Calculated properties

| Formula | Symmetry | System | Method | Remark | Result |
|---|---|---|---|---|---|
| AlCl3* dissociation into AlCl2* and Cl* on Al-terminated Al3Ti(110) with 15.0 preadsorbed F atoms per nm² | - | 1.4 nm² cell | harmonic transition-state theory on RPBE//rev-vdW-DF2 | the saddle has no imaginary mode on a rigid slab; the surface itself rearranges; counts from the reactant's rearranged layer; may include a further rebuilding of the surface; any barrier to entering the layer is left out; may be too fast, as any rise to the separated fragments isn't counted | log10 of the reactive sticking coefficient at 300 °C, neglecting site blocking by the layer -6.0 |
| bare rutile SnO2(110) | - | ordered monolayer of the carboxylic acid C19H38O2 (R-COOH → RCOO* + H*, R = octadecyl, H* on a surface anion), 2.33 molecules per nm², 1 per cell | r²SCAN+rVV10 on rev-vdW-DF2 geometries | not checked against measurements; sensitive to the slab's thickness | reaction energy per molecule relative to the uncoated surface and gas-phase molecules (negative = favorable) -4.29 eV |
| amorphous Ga-Zn oxide (Ga:Zn = 5:1) | - | O atom (neighbours Ga at 1.75 Å (which has 4 O), Ga at 1.78 Å (4 O)), defect-free, quenched sample 5, 1 eV broadening, energy scale calibrated to ZnO's measured peak | r²SCAN with a full core hole | not checked against measurements; a learned potential made the glass | oxygen K-edge photoabsorption cross section at peak 1 of 5 0.86 Mb; O K-edge XAS peak cross-section (peak 2 of 5) 0.95 Mb; σ_peak (O K-edge XAS, peak 3 of 5) 0.50 Mb; O K-edge absorption cross section at the 4th of 5 peaks 0.50 Mb; O K-edge absorption cross section at the 5th of 5 peaks 0.41 Mb |
| reaction N2H4* → 2 NH2* on Ir(211) precovered with 1.6 hfac per nm² | - | 1.82 nm² cell, hfac: hexafluoroacetylacetonate | harmonic transition-state theory on r²SCAN+rVV10//rev-vdW-DF2 | the same calculation in rev-vdW-DF2 missed its lab check on clean surfaces' barriers | lg(k_fwd/s⁻¹) at 200 °C 10.3; lg(k_fwd/s⁻¹) at 300 °C 10.8; lg(k_fwd/s⁻¹) at 400 °C 11.2; log10 of the reverse rate coefficient in s⁻¹ per surface site at 300 °C, for unit coverages of the reacting species -7.4 |
| HF-dosed α-quartz SiO2(0001) (9.7 geminal silanols nm⁻², 5.6 HF nm⁻²) | - | one impact of a neutral 25 eV Ar atom, incident along the normal, aimed at a point 0.1 Å from the highest Si atom, on a line that passes 0.63 Å from O 3.1 Å above the top and 0.63 Å from H 2.6 Å above the top, slab at 0 K, depths below the host's highest atom, negative above it | r²SCAN molecular dynamics | one trajectory, not a mean | instantaneous penetration depth of the projectile at 1.2 fs -6.35 Å; instantaneous penetration depth of the projectile at 7.1 fs -5.70 Å; instantaneous penetration depth of the projectile at 13 fs -5.06 Å; instantaneous penetration depth of the projectile at 20.4 fs -4.35 Å; instantaneous penetration depth of the projectile at 30.3 fs -3.72 Å; instantaneous penetration depth of the projectile at 41.2 fs -3.19 Å |
| aqueous-phase Si–O bond scission in the SiO2 cluster model Si(OH)F2-OSi(OH)3 by HF in the presence of H3PO4 | - | 3 further explicit waters, etchant at 1 mol/L, its parts already together, associative path | r²SCAN-D4/SMD//B3LYP-D4 | this method missed its lab check | ΔG(separated reactants → reactant complex) at 25 °C 1.4 kJ/mol; Gibbs free energy of the first transition state (Si-F bond formation and H transfer) relative to the separated reactants at 25 °C 21.9 kJ/mol; free-energy difference at 25 °C (first intermediate, an adduct, minus separated reactants) -7.3 kJ/mol; Gibbs free energy change from the separated reactants to the second intermediate, an adduct, at 25 °C 25.4 kJ/mol; Gibbs energy ΔG of the Si–O bond-breaking transition state TS3 at 25 °C referenced to infinitely separated reactants 26.3 kJ/mol; Gibbs free energy of the product complex relative to the separated reactants at 25 °C 18.9 kJ/mol |
| amorphous In-Ga-Zn-O (In:Ga:Zn = 3:1:1) | - | In atom (with a share of the trapped electrons; neighbours O at 2.01, 2.15, 2.17 and 2.36 Å; nearest metal Ga at 2.63 Å; 1.63 Å from the defect) at an O vacancy with one H 4.0 Å away (charge -1; as H on metal; the missing O was bonded to 2 In and 2 Zn; the metals nearest to the vacant site are Ga at 1.6 Å, In at 1.6 Å, Zn at 2.1 Å, Ga at 3.2 Å and Zn at 3.4 Å) | LAK ΔSCF on r²SCAN geometries | not checked against measurements; a learned potential made the glass; it may ionize in a larger cell; metals trap two of the electrons, and in HSE06 such forms are almost never as stable as charge +1; without the cell's charged background, about 0.2 eV higher per unit of positive charge | In 3d XPS binding energy shift vs. the mean over In atoms in the defect-free film -0.84 eV |
| interstitial H in amorphous In-Mg-O with an In/Mg atomic ratio of 5/1 | - | - | HSE06 | a learned potential made the glass; probably too shallow; leaves out levels buried in the valence band | σ of the occupied KS level of H over sites, charge -1 0.21 eV |
| orthorhombic HfO2 | No. 29 | C at the O position, on the O site with 3 Hf neighbours at a mean 2.10 Å, net spin 0 μB at charge 0 and 1 μB at charge -1, in a metastable form at charge -1 | HSE06 | a lower electronic state was found; one vibration describes it poorly; from an extrapolated curve; such values missed their lab check | electron–phonon coupling strength (Huang–Rhys factor) in charge state -1, from the geometry of charge state 0 96 |
| polar o-phase (Pca21) Hf0.5Zr0.5O2 (111) layer between two grounded Rh (111) contacts | - | 6 cation planes thick, ordered alloy, fcc Rh strained to fit the film, abrupt single-domain model, polarization counted from cubic fluorite, with 1/2 N added for each outermost cation at its top interface, polarized toward the top interface | RPBE on r²SCAN+rVV10 geometries | not checked against measurements | out-of-plane electric field in the film (negative when opposite to the polarization) 1.4 MV/cm |
| gas-phase silylation Sc(Me-amd)Cp2 + Si2H6 → Sc(SiH3)Cp2 + SiH3N(C(CH3)(NCH3))(CH3) | - | Me-amd: N,N'-dimethylacetamidinate | ωB97M-V//ωB97X-D3(BJ) | not checked against measurements; the saddle lies below the separated products; part of the path wasn't followed, so the barrier may be higher | enthalpy barrier at 298 K with respect to the free reactants on the singlet potential energy surface 84.2 kJ/mol |
| inward Cl diffusion at Ti(0001) | - | 1.9 Cl atoms/nm², from its most stable site on the surface to that up to 2.15 Å deep | RPBE + harmonic transition-state theory on rescaled rev-vdW-DF2 geometries and vibrations | not checked against measurements; magnetic, but relaxed without spin | rate constant at 200 °C expressed as log₁₀(k/s⁻¹) -25.4; rate constant at 300 °C expressed as log₁₀(k/s⁻¹) -18.9; rate constant at 400 °C expressed as log₁₀(k/s⁻¹) -14.3 |
| interstitial H near the interface of amorphous ZrO2 on amorphous Al2O3 | - | 1.9 Å into the amorphous ZrO2 from interface 2, bonded to 1 O at charge +1, bonded to 2 Zr at charge -1 | HSE06 | one site in one model; a metastable level; the glass itself may hold the carrier; the H stays a proton, with its electrons on the stack's own atoms; this method missed its lab check | ε(+1/0) − E_VBM, a-ZrO2 4.37 eV; energy from the +1/0 transition level up to the amorphous ZrO2 CBM 0.70 eV; ε(+1/0) − E_VBM, a-Al2O3 3.98 eV; energy from the +1/0 transition level up to the amorphous Al2O3 CBM 1.46 eV |
| anatase cell of 16 TiO2 units in which tungsten replaces 1 of the titanium atoms and nitrogen replaces 2 of the oxygen atoms | - | lowest arrangement found, stress-free, space group Pm, the ideal anatase cell's axes a ≤ b | r²SCAN+rVV10 | not checked against measurements; includes local shifts around the defects | average Ti polar off-centering along a 0.000 Å; mean polar displacement Δ_Ti along b 0.000 Å; mean Ti polar displacement ⟨uc⟩ 0.001 Å; ionic contribution to the polarization based on formal charges 4.4 μC/cm² |
| SiH3Cl* on Co/Si-terminated CoSi(100) precovered with 3.4 CO/nm² | - | 1.17 nm² cell | optB88-vdW//rev-vdW-DF2 | the same calculation in rev-vdW-DF2 missed its lab check on clean surfaces; it may split as it lands | adsorption energy E_ads (negative = bound) -1.62 eV |
| P vacancy near the Al2O3/InP(001) (In-terminated) interface | - | 7.9 Å into the InP from interface 2, the lower cation-terminated (001) face of InP against Al2O3, at a site bonded to 4 In | HISS | one site in one model; a metastable level in HSE06; the same calculation in HSE06 missed its lab check | ε(+3/+2) − E_VBM, InP 0.64 eV; ε(+2/+1) − E_VBM, InP 0.39 eV; ε(+1/0) − E_VBM, InP 1.38 eV; ε(0/-1) − E_VBM, InP 1.20 eV |
| homogeneous gas reaction in which MoI4 oxidatively adds H2O to afford MoH(OH)I4 | - | - | ωB97M-V on a saddle from the learned potential OrbMol-v2 | not checked against measurements; DFT didn't confirm this saddle | electronic energy change from the separated reactants to the transition structure on the singlet potential energy surface 218.0 kJ/mol |
| In2O3 (cubic, Ia-3) with a substitutional Br content of 9.5×10²⁰/cm³ (2.08% of O lattice sites) | - | periodic array of neutral dopants, at the undoped r2SCAN lattice, no spin-orbit coupling | TASK on r²SCAN geometries | the same calculation in HSE06 missed its lab check | calculated band gap change of the undoped host at the same electron concentration in a jellium background -0.053 eV; upward shift of the absorption onset energy (pristine host, same electron density, uniform neutralising background) 1.084 eV; electron optical effective mass (undoped host, same electron concentration, jellium background) 0.395 m_e; bare free-carrier plasmon energy of the impurity-free host with the same number of added electrons in jellium 1.83 eV |
| heavily W-doped α-Ga2O3 (R-3c), [W] = 6.5×10²⁰ cm⁻³ (1.56% of Ga sites) | - | periodic array of neutral dopants, at the undoped r2SCAN lattice, no spin-orbit coupling | r²SCAN | not checked against measurements; the conduction band edge is ill-defined | doping-induced conduction band edge shift ΔEc for the lowest split level (majority spin) 0.018 eV; lowest majority-spin CBM sublevel spectral weight 77 %; doping-induced shift of the second-lowest majority-spin CBM sublevel 0.070 eV; spectral weight of the second-lowest level into which the conduction band edge splits, majority spin 22 % |
| glassy GaF3 | - | reaction Ga(Me2amd)2* + F* → Ga vacancy + GaF(Me2amd)2(g) (Me2amd = N,N'-dimethylacetamidinate) at a top Ga atom (originally bonded to 5 F), 1.39 nm² cell | HSE06-D3(BJ)//r²SCAN+rVV10 | not checked against measurements; one site of one small amorphous model | desorption energy of the volatile etch product 3.38 eV |
| ZrBr4 on aluminum-terminated D0₂₃-structured ZrAl3(110) | - | - | detailed balance with unit sticking on rev-vdW-DF2 | this method missed its lab check on binding energies | log10 of the rate constant for desorption in s⁻¹ at 200 °C -8.4; log10 of the rate constant for desorption in s⁻¹ at 300 °C -3.9; log10 of the rate constant for desorption in s⁻¹ at 400 °C -0.8 |
| Si vacancy with added 2 H near the interface of pseudomorphic Si0.75Ge0.25 on Si(001) | - | 3.4 Å into the Si0.75Ge0.25 from interface 1 | r²SCAN | one site in one model; this method missed its lab check | bond length Si-H (q = 0) 1.478 Å; ν̃_harm(Si-H), charge state 0 2222 cm-1; anharmonic Si–H stretching frequency, charge state 0 2139 cm-1; harmonic Si–²H stretching frequency, charge state 0 1598 cm-1; anharmonic Si-D stretch wavenumber at charge state 0 1556 cm-1 |
| rock salt Al0.75Sc0.25N with P on 2.08% of the anion sites | - | stress-free, one quasi-random Al36Sc12PN47 cell | r²SCAN+rVV10 | - | Bader charge of Al (average) 2.52 e; Bader charge of Sc (average) 1.89 e; Bader charge of N (average) -2.37 e; Bader charge of P (average) -2.34 e |
| Sn diffusion along the coincidence interface of Mo(001) with TiN(001) | - | matched at 8:9 surface cells, rotated by 45°, TiN strained by -0.7% and -0.7% | r²SCAN | this method missed its lab check; an idealized interface | ΔE_sub of Sn relative to the most stable Sn state there 0.00 eV; energy of the Sn_Mo–V_Mo pair relative to the most stable Sn state there 0.49 eV; energy of the Sn interstitial/interstitialcy relative to the lowest-energy Sn configuration there 2.23 eV |